HSE06 ΔSCF run on SiO2 on strained Si0.75Ge0.25(110) lattice-matched in plane to Si, O atom (bonded to 2 Si at 1.61 to 1.62 Å with an angle of 153°; 2.5 Å from the defect's centre; 4.9 Å into the amorphous SiO2 from the interface) at an O vacancy (charge 0; 5.5 Å into the amorphous SiO2 from the interface) in a stack (remark: atoms' shifts narrowly missed their lab check; one small model of the interface) finished: ΔBE(O 1s) vs. the interior mean of defect-free amorphous SiO2 = -0.10 eV
r2SCAN+rVV10 run on amorphous SiO2 of ordinary density, built by bond switching, one NH3 molecule, at one cell's bottleneck, in a ring of 7 Si and 7 O atoms, centred 1.94 Å from the nearest atom of the undisturbed glass, closest contact H to O 1.79 Å, at the transition state (remark: the glass is a bond-switching model) finished: largest harmonic wavenumber of the guest species with the host immobilized = 3520 cm⁻¹, 2nd largest harmonic wavenumber of the guest species with the host immobilized = 3460 cm⁻¹, ω_harm of the guest (3rd highest mode, fixed host) = 3350 cm⁻¹, harmonic wavenumber ν̃ of the 4th highest guest mode in a rigid glass matrix = 1640 cm⁻¹, harmonic wavenumber ν̃ of the 5th highest guest mode in a rigid glass matrix = 1640 cm⁻¹, harmonic wavenumber ν̃ of the 6th highest guest mode in a rigid glass matrix = 1370 cm⁻¹
r2SCAN+rVV10 run on the coincidence interface of RuAl(110) with N-terminated TiN(111), matched at 13:21 surface cells, rotated by 11.3°, TiN strained by 1.7% and -1.2% (remark: the same calculation in r2SCAN missed its lab check; an idealized interface) finished: W_adh = 3.27 J m-2
DD-PBE0 on HSE06 geometries run on InGaZnO4 (space group P2/m, No. 10), oxygen–gallium complex (O(i)–Ga(Zn)), Ga and Zn ordered in rows, charge 0, spin 1/2, about C1 symmetry, nucleus: In with 6 O at 2.15 to 2.23 Å, 3.49 Å from the atom with the most spin (remark: this charge is never the stable one) finished: e²Qq/h of ¹¹⁵In = 147 MHz, atomic spin population (Voronoi partitioning) = 0.000 electrons
r2SCAN-D4//ωB97X-D3(BJ) run on gas-phase dissociation Zr(OMe)4 → Zr(OMe)3 + OCH3 (remark: not checked against measurements) finished: bond strength (BDE, 0 K) = 4.60 eV
LC-ωPBE-D3(BJ)/SMD//B3LYP-D4 run on Si-O bond-breaking step in wet etching of Al silicate by aqueous OH⁻ (cluster model Si(OH)3-OAl(OH)2(H2O)), 3 additional explicit waters, etchant concentration 1 mol/L, associative mechanism, alternative to the lowest-energy path located (remark: this method missed its lab check; the metal has fewer neighbors than in many solids, so may react far more easily than its film; the metal may hold too few waters; forms with a further bridge, which can be much lower, were left out) finished: Gibbs free energy barrier at 25 °C (largest rise from the reactants or any preceding minimum) = 110.9 kJ mol⁻¹
DFT-PBEsol run on Ru (space group P63/mmc), Sn on Ru's site at the basal ⟨a⟩ edge dislocation, Burgers vector 1/3⟨11-20⟩, line along ⟨1-100⟩, glide plane (0001), one defect per 9.3 Å of line finished: shortest interatomic distance to Sn at the core = 2.58 Å, Löwdin charge on Sn at the dislocation core = -0.30 e, separation between the most favourable binding site and the centre of the dislocation core = 1.8 Å, excess Voronoi volume of its most stable site in the clean dislocation core = 8.9 %
rev-vdW-DF2 run on the reaction CCHO* + O* → CCO* + OH* on Mo(111) finished: C-H bond length in the transition state (breaking bond) = 1.40 Å, transition-state H–O distance for the bond being formed = 1.29 Å, transition-state imaginary-mode wavenumber with immobile slab atoms, sign dropped = 1465 cm⁻¹, net Bader charge of the adsorbate at the transition state = -2.66 e, ΔZPE‡ (forward) = -0.13 eV
DFT-r2SCAN run on amorphous mixed oxide of indium, gallium and zinc in the atomic proportions 1:1:2, O atom (bonded to 2 In, 1 Ga and 1 Zn; to 2 In and 1 Ga without the defect; 3.85 Å from the defect) at interstitial H (charge +1; as a hydroxyl; nearest metals Zn at 2.3 Å, Ga at 2.4 Å, Ga at 2.7 Å, Zn at 2.9 Å and Zn at 3.1 Å) (remark: not checked against measurements; a learned potential made the glass; includes a lasting rearrangement of the glass; without the cell's charged background, about 0.2 eV higher per unit of positive charge; with the core hole its sign may differ) finished: initial-state O 1s core-level shift (CLS) from the mean O binding energy in the defect-free film = -0.42 eV, initial-state contribution to the O 1s binding energy shift, referenced to the same atom with no defect present = 0.65 eV
DFT (LDA) run on polar Pca2₁ HfO2 with cation-site fractions of 6.25% In and 6.25% Ta, zero stress, single Hf28In2Ta2O64 SQS, homogeneous polarization switching via Pbcm, O ions crossing the cation planes (remark: the same calculation in r2SCAN+rVV10 missed its lab check; real films switch at far lower fields) finished: E_c (intrinsic, max. path slope, forward) = 18.0 MV/cm, intrinsic coercive field from the maximum slope of the switching path, backward = 17.9 MV/cm
r2SCAN+rVV10 run on Gd-doped tetragonal (P42/nmc) ZrO2 with Gd on 12.5% of cation sites and compensating vacancies on 3.12% of O sites, fully relaxed Zr28Gd4O62 supercell, one special quasi-random structure finished: ρ = 6.349 g/cc
r2SCAN+rVV10 run on MgO(100) (clean surface), etch step PF3(g) → F (on 2 Mg) + PF2 (on 2 Mg and 1 O) (PF3 breaking its P-F bond), simulation box with 1.41 nm² in-plane area (remark: the product is barely a minimum) finished: change in the slab's outward dipole per simulation cell from the unreacted surface to the products before desorption = -0.45 e Å